Simulation summary

ωB97X-D3(BJ) gives gaseous SnCl2(NH2)⁻ (singlet, anion of: amidodichlorotin) a shortest central atom–ligand distance d(Sn–Cl) of 2.491 angstrom, a longest centre–ligand distance r_max(Sn–Cl) of 2.508 angstrom, a Sn-N internuclear distance of 2.091 angstrom, a Cl-Sn-Cl bond angle of 99 degrees, a smallest Cl–Sn–N valence angle of 92 degrees and a widest Cl–Sn–N angle of 94 degrees.

CCSD(T)//ωB97X-D3(BJ) gives the gas-phase ion-pair formation e⁻ + RuMeCl → RuMe⁺ + Cl⁻ + e⁻ (remark: not checked against measurements; a ground state's spin is unsure) a thermochemical reaction threshold ΔE(0 K) of 7.65 eV.